First-principles data

Ra3PbO5 (I4/mcm) by r2SCAN => magnetic moment 0.00 μB/atom
NpNiGa5 (P4/mmm) by derived from the filling of voids (a learned potential's choice of filling) => capacity on filling it with Li 41 mAh/g
PdPtBr4 (P41) by HSE06+D3 => formation energy -0.35 eV/atom
LaRhSe (P213) by r²SCAN+rVV10 => density 7.71 g/cm³, cohesive energy 5.53 eV/atom
LuPtP (P-6m2) by r2SCAN => formation energy -1.42 eV/atom
Cs2NaPdCl6 (P4/mmm) by r²SCAN+rVV10 => magnetic moment 0.00 μB/atom
LiNi2ScO4 (Cmmm) by r2SCAN => formation energy -2.18 eV/atom
NaBiV2O6 (I4mm) by r2SCAN => volume 12.8 Å³/atom
Ti2ReTc (Fm-3m) by r2SCAN => density 10.61 g/cm³, cohesive energy 6.27 eV/atom, states at Fermi level 0.71 per eV per atom
NaMoClF3 (Cc) by r2SCAN => largest altermagnetic splitting 0.07 eV, mean altermagnetic splitting 0.016 eV, lead of the best altermagnetic order over the best other 2.4 meV per magnetic atom
Sc6NiSnTe (P-6) by PBE => density 4.83 g/cm³, energy above competing phases 15 meV/atom, cohesive energy 4.49 eV/atom, states at Fermi level 1.41 per eV per atom
GdBiHfO2 (Cmcm) by r2SCAN (remark: the magnetic order is undecided) => magnetic moment 0.00 μB/atom
Ni2Mn3V3O12 (R3) by r²SCAN+rVV10 => density 5.35 g/cm³, energy above competing phases 27 meV/atom, cohesive energy 5.65 eV/atom, states at Fermi level 0.37 per eV per atom
ScMgIn (Cmmm), (010) surface by r2SCAN => work function 3.83 eV
K3SbO3Te (P63mc) by the learned potential PET-MAD, at its own relaxed structure and not DFT's => volume in a learned potential, at its own relaxed structure 31.74 Å³ per atom, formation energy in a learned potential, at its own relaxed structures -1.365 eV per atom, energy above rivals in a learned potential, at its own relaxed structures 215 meV per atom
NiFe2O2F4 (C2/m) by r²SCAN+rVV10 => magnetic moment 0.89 μB/atom
W2OsB (Pnma) by r2SCAN => density 18.33 g/cm³, energy above competing phases 101 meV/atom, cohesive energy 7.67 eV/atom, states at Fermi level 0.53 per eV per atom
Li3Ta3Pd2Pt4 (Cm) by r2SCAN => magnetic moment 0.00 μB/atom
Na3GdCl6 (R-3) by PBE => density 2.56 g/cm³, energy above competing phases -9 meV/atom, cohesive energy 3.60 eV/atom
CoBe3 (P3m1) by r2SCAN => shear modulus 145.9 GPa, Young's modulus 333 GPa
K4Ag3O4 (C2/m) by r2SCAN => largest atomic moment 0.35 μB, magnetisation 0.00 T, lead of parallel spins over the best other order -11.5 meV per magnetic atom
B19 AuCd by r2SCAN => density 13.65 g/cm³, energy above competing phases -4 meV/atom, cohesive energy 2.46 eV/atom, states at Fermi level 0.25 per eV per atom [measured: AuCd (trigonal, P31m): density 14.02 g/cm³ (298 K, X-ray density, X-ray diffraction)]
Fr7Ni2Cl11 (C2/m) by r²SCAN+U => largest atomic moment 1.66 μB, magnetisation 0.00 T, lead of parallel spins over the best other order -7 meV per magnetic atom
Lu2YPt2 (C2/m) by r2SCAN => formation energy -1.13 eV/atom
CoAuCl3 (R-3c) by r2SCAN => density 5.93 g/cm³, energy above competing phases 167 meV/atom, cohesive energy 2.98 eV/atom
NiRhF7 (P-1) by r²SCAN+U => density 3.75 g/cm³
Rb2Hg3Te4 (P42/mcm) by r²SCAN+rVV10 => magnetic moment 0.00 μB/atom
LiBe4PSe3 (P3m1) by the learned potential PET-MAD, at its own relaxed structure and not DFT's => volume, as a learned potential alone relaxes it 16.13 Å³ per atom, formation energy, as a learned potential alone relaxes it -0.810 eV per atom, energy above rivals, as a learned potential alone relaxes it 43 meV per atom
Tl5ScO4 (P2/c) by r²SCAN+rVV10 => shear modulus 10 GPa, Young's modulus 25 GPa
magnesium selenate (MgSeO4) (Cmcm) by PBE => computed band gap 3.03 eV
Ag3F8 (P21/c) by r2SCAN => density 5.29 g/cm³, energy above competing phases -5 meV/atom, cohesive energy 2.65 eV/atom
GdCo4B4 (P42/nmc) by PBE => computed band gap 0.00 eV